First-principles data

Within DFT-PBEsol, Al diffusion along the coincidence interface of Rh(111) with O-terminated α-quartz SiO2(0001) (matched at 13:4 surface cells, rotated by 13.9°, SiO2 strained by -1.5% and -1.5%) (remark: the same calculation in r2SCAN missed its lab check; an idealized interface; metastable, as the host can rebuild around the defect) is found to have a ΔE_int for Al (interstitial or interstitialcy, relative to the most stable Al state there) of 0.96 eV.

One He atom in vitreous La₂Si₂O₇ (at one cell's bottleneck, in a ring of 3 La, 1 Si and 4 O atoms, centred 1.54 Å from the nearest atom of the undisturbed glass, closest contact He to O 2.30 Å, at the transition state) was studied in r2SCAN+rVV10 (remark: a learned potential made the glass; bonds of the glass change), where its guest harm. vib. freq. (highest, glass fixed) equals 670 cm-1 and its 2nd highest harmonic frequency of the guest (host atoms fixed) equals 330 cm-1.